{"formula": "hexagonal Zr2Cr3Si", "sg": "P63/mmc", "case": "neutral silicon vacancy, 36 atoms/cell", "xc": "DFT-HSE06", "DOS within ~0.4 eV of EF [states/eV per atom]": 0.704}
{"formula": "TaMo8", "sg": "I4/mmm", "xc": "r²SCAN+SOC", "DOS within ~0.4 eV of EF [states/eV per atom]": 0.535}